Si$_{30}$C$_{10}$O$_{55}$H$_{30}$ supercell representing OSG (SiCOH) with 1 terminal methyl per 3 Si, reaction Si-CH3 + HBr → Si-Br + CH4 of one molecule with one Si-CH3 bond, at one 1.83 Å bond picked as typical, with the attacked Si bonded to 3 O and 1 C, and the leaving C to 3 H and 1 Si at angles of 109°, 111° and 112° to the bond, at the transition state by r²SCAN+rVV10 (remark: the glass is a bond-switching model) -> imaginary wavenumber with the rest of the glass held still 292 cm-1, distance from the attacked Si to the leaving C 2.21 Å, distance from the attacked Si to the molecule's Br 2.92 Å, distance from the molecule's Br to the transferred H 2.00 Å, distance from the leaving C to the transferred H 1.22 Å
gaseous Se(OH)(OMe), name: hydroxo(methoxo)selenium by binary-encounter-Bethe (BEB) theory on Hartree-Fock orbitals with an ωB97M-V threshold (remark: this method missed its lab check) -> peak total electron-impact ionization cross section 9.63 Å²
hafnon (HfSiO$_{4}$), La-P pair ($\mathrm{La_{Hf}}$–$\mathrm{P_{Si}}$), charge +1, spin 1/2, about C2v symmetry, nucleus: O with 1 Si at 1.62 Å, 1 Hf at 2.15 Å and 1 La at 2.43 Å, with the most spin, mean of 2 alike by PBEsol on HSE06 geometries (remark: not a gapped ground state in this method) -> isotropic ¹⁷O hyperfine coupling a -3.37 MHz, axial ¹⁷O hyperfine coupling b (A∥ = a + 2b) -11.1 MHz, quadrupole coupling eQVzz/h of ¹⁷O 2.30 MHz, net spin on the atom (in its Voronoi cell) 0.089 electrons
clean GaAs(110), band of the antisymmetric C-H stretch of CH3 bonded to N (the lower in wavenumber of 2 such; 2 modes per cell) at the reacting site after the step SiMe3(NMe2) → SiMe3* + NMe2*, 1.4 nm² cell by r²SCAN+rVV10 (remark: the product may have lower forms) -> harmonic wavenumber of the band's lowest mode 2948 cm-1, harmonic wavenumber of the band's highest mode 2968 cm-1
amorphous In-Zn mixed oxide with a molar In-to-Zn ratio of 1:5, nearest metal to an H on metal at an O vacancy holding two H (charge 0) by r2SCAN (remark: such values missed their lab check; a learned potential made the glass) -> size of the quadrupole coupling C_Q of ⁶⁷Zn (mean over 10 sites where that is Zn) 20.9 MHz, size of the quadrupole coupling C_Q of ⁶⁷Zn (lowest of 10 sites where that is Zn) 9.1 MHz, size of the quadrupole coupling C_Q of ⁶⁷Zn (highest of 10 sites where that is Zn) 54.2 MHz, scatter (1σ) of the size of the quadrupole coupling C_Q of ⁶⁷Zn (over 10 sites where that is Zn) 14.2 MHz
non-crystalline In–Ga–Zn oxide with [In]:[Ga]:[Zn] = 2:3:1, Zn atom (bonded to 4 O; 3.38 Å from the defect) at an O vacancy holding one H (charge -1; as H on metal; the missing O was bonded to 2 In and 2 Ga; nearest metals In at 1.6 Å, In at 2.1 Å, Ga at 2.2 Å, Ga at 2.3 Å and Zn at 3.4 Å) by r2SCAN (remark: such values missed their lab check; a learned potential made the glass; metals trap two of the electrons, and in HSE06 such forms are almost never as stable as charge +1) -> quadrupole coupling C_Q of ⁶⁷Zn 24.9 MHz, field-gradient asymmetry η 0.70
SiH$_{3}$N(CH$_{3}$)$_{2}$ adsorbed on (100)-oriented, Co/Si-terminated CoSi after prior adsorption of 3.4 CO per nm², 1.17 nm² cell by r²SCAN+rVV10//rev-vdW-DF2 (remark: the same calculation in rev-vdW-DF2 missed its lab check on clean surfaces; an adsorbed state may be short-lived; it may split as it lands; the slab's lower magnetic state isn't used) -> adsorption energy (negative if bound) -2.56 eV
wurtzite GaN, Ca-P pair ($\mathrm{Ca_{Ga}}$–$\mathrm{P_{N}}$), charge 0, spin 1/2, about C3v symmetry, nucleus: N with 3 Ga at 1.88 to 1.91 Å and 1 Ca at 2.18 Å, 3.56 Å from the atom with the most spin, mean of 3 alike by HSE06 -> net p spin on the atom (in its PAW sphere) 0.011 electrons
wurtzite AlN, substitutional Hf impurity at the Al site ($\mathrm{Hf_{Al}}$), net spin 0 μB at charge +1 and 1 μB at charge 0 by r2SCAN (remark: such values missed their lab check) -> emission width at 0 K (hole capture at charge 0) 0.57 eV
hexagonal Ti$_{3}$SiC$_{2}$ (P6$_{3}$/mmc), vacancy-mediated migration of Li, on Si's site, paired with a vacancy of Si by optB86b-vdW on r²SCAN geometries (remark: not checked against measurements) -> solute-vacancy binding energy (positive if they attract) -0.04 eV
amorphous Ga-Zn mixed oxide with a molar Ga-to-Zn ratio of 1:1, Ga atom (bonded to 4 O at 1.82 to 1.88 Å) (the highest in coupling of 3 such), defect-free, quenched sample 4 by r2SCAN (remark: such values missed their lab check; a learned potential made the glass) -> quadrupole coupling C_Q of ⁷¹Ga 13.5 MHz, field-gradient asymmetry η 0.87
the reaction HfH(NH2)CpCl* → Hf(NH2)CpCl* + H* on Hf/N-terminated HfN(100) by harmonic transition-state theory on rev-vdW-DF2 (remark: this method missed its lab check on barriers) -> log10 of the forward rate constant in s⁻¹ (200 °C) 3.7, log10 of the forward rate constant in s⁻¹ (300 °C) 5.5, log10 of the forward rate constant in s⁻¹ (400 °C) 6.7, log10 of the backward rate constant in s⁻¹ (300 °C, per site at unit coverages) 10.9
the gas-phase reaction Ru(dmbd)(CO)2 + Si(OH)(NH2)3 → RuH(OSi(NH2)3)(dmbd)(CO)2, second reactant: a molecular model of a silanol on nitride; surface modeled: silicon nitride; dmbd: 2,3-dimethylbutadiene by PW6B95-D3(BJ)//ωB97X-D3(BJ) (remark: not checked against measurements; the new group bends back onto the metal, which a surface may not allow) -> reaction enthalpy at 298 K -59.2 kJ/mol
cubic Ge (Fd$\bar{3}$m), Pt_Ge at the 90° Shockley partial, Burgers vector 1/6⟨112⟩, line along ⟨110⟩, glide plane (111), core structure: glide set, with the double-period reconstruction, one defect per 16.1 Å of line by r2SCAN (remark: this method missed its lab check in Si) -> binding energy to the dislocation (positive if they attract, Fermi level 0.02 eV above the valence band) 0.82 eV, binding energy to the dislocation (positive if they attract, Fermi level 0.24 eV above the valence band) 1.00 eV
bare Mo(110) surface, band of the symmetric Mo-N stretch of NH2 bonded to two Mo (one mode per cell) at the reacting site after the step NH3 → NH2* + H* (NH3 dissociates at a bond to H), 1.1 nm² cell by r²SCAN+rVV10 (remark: not checked against measurements; the product may have lower forms) -> infrared intensity (per cell, field normal to the surface) 1.0 km/mol
Zr on Ta's site in amorphous Cu50Ta50, mean over sites by PBEsol on r²SCAN geometries (remark: not checked against measurements; a learned potential made the glass; only 1 site gave a value; sites were chosen for an easy hop of the host's atom) -> binding energy to a neighbouring Ta vacancy (positive if they attract) 0.77 eV